Calculated properties

According to binary-encounter-Bethe (BEB) theory on G0W0 levels//ωB97X-D3(BJ), gaseous MoO2S (name: dioxosulfidomolybdenum) (remark: not checked against measurements) has a total cross section for ionization by electron impact at 10 eV of 0.0189 Å², a total cross section for ionization by electron impact at 12 eV of 0.595 Å², a total cross section for ionization by electron impact at 15 eV of 2.05 Å², a total cross section for ionization by electron impact at 20 eV of 4.69 Å², a total cross section for ionization by electron impact at 30 eV of 8.16 Å² and a total cross section for ionization by electron impact at 50 eV of 10.9 Å².
At the binary-encounter-Bethe (BEB) theory on G0W0 levels//ωB97X-D3(BJ) level, gaseous 1,3-C4H6 (name: 1,3-butadiene) (remark: not checked against measurements) shows a total cross section for ionization by electron impact at 10 eV of 0.138 Å², a total cross section for ionization by electron impact at 12 eV of 0.501 Å², a total cross section for ionization by electron impact at 15 eV of 1.54 Å², a total cross section for ionization by electron impact at 20 eV of 3.74 Å², a total cross section for ionization by electron impact at 30 eV of 7.12 Å² and a total cross section for ionization by electron impact at 50 eV of 9.81 Å².
At the binary-encounter-Bethe (BEB) theory on G0W0 levels//ωB97X-D3(BJ) level, gaseous BH2(CO) (name: carbonyldihydridoboron) (remark: not checked against measurements) shows a total cross section for ionization by electron impact at 10 eV of 0.0814 Å², a total cross section for ionization by electron impact at 12 eV of 0.243 Å², a total cross section for ionization by electron impact at 15 eV of 0.585 Å², a total cross section for ionization by electron impact at 20 eV of 1.70 Å², a total cross section for ionization by electron impact at 30 eV of 3.59 Å² and a total cross section for ionization by electron impact at 50 eV of 5.20 Å².
According to binary-encounter-Bethe (BEB) theory on G0W0 levels//ωB97X-D3(BJ), gaseous Mg(EtCp)(NH2) (name: amido(ethylcyclopentadienyl)magnesium) (remark: not checked against measurements) has a total cross section for ionization by electron impact at 10 eV of 0.806 Å², a total cross section for ionization by electron impact at 12 eV of 1.95 Å², a total cross section for ionization by electron impact at 15 eV of 4.57 Å², a total cross section for ionization by electron impact at 20 eV of 9.73 Å², a total cross section for ionization by electron impact at 30 eV of 17.0 Å² and a total cross section for ionization by electron impact at 50 eV of 22.6 Å².